| Compound | System | Method | Wiberg bond index of the Hf–N bond to the leaving group | Intrinsic atomic orbital (IAO) charge on the Hf center [e] | Partial charge on the leaving nitrogen from intrinsic atomic orbital analysis [e] | Bond order (Wiberg) of the nascent Hf–Cl bond |
|---|---|---|---|---|---|---|
| TS1 for aqueous HCl cleavage of the Hf-N bond in HfF3-NH2, a cluster for the oxidised Hf nitride surface | 3 further explicit waters, etchant at 1 mol/L, its parts already together, a path on which the metal first binds the new group; at this point: Hf-Cl forms | ωB97M-V/SMD//B3LYP-D4 | 0.41 | 1.79 | -0.76 | 0.26 |